First-principles data

| Formula | Symmetry | Theory | Computed onset above band gap [eV] | Onset of direct absorption at 10 per μm [eV] | Direct absorption at 589 nm [per μm] | Efficiency of an ideal solar cell 0.5 μm thick by direct absorption [%] |
|---|---|---|---|---|---|---|
| triclinic F5O7V6 | P1, No. 1 | r2SCAN+U shifted to the HSE06 gap | 0.23 | 2.00 | 25 | 20.6 |
| orthorhombic Cr2MgS8V2 | Imm2, No. 44 | r2SCAN shifted to the HSE06 gap | 0.04 | 1.06 | 19 | 23.8 |